amorphous Al2O3 with 7.2×10¹⁴ OH/cm², tetrakis(dimethylamido)zirconium adsorbed, simulation cell cross-section 1.11 nm² by r2SCAN+rVV10 (remark: crowded by its periodic images; includes a surface proton's move; one patch of a glass that a learned potential made; the slab has a lower form) → d_min(N_molecule–Al_surface) 1.92 Å, d_min(Zr_molecule–O_surface) 2.38 Å, largest relative Zr–N bond length change (elongation) in the adsorbed molecule 18 %, net Bader charge of the adsorbed molecule -0.01 e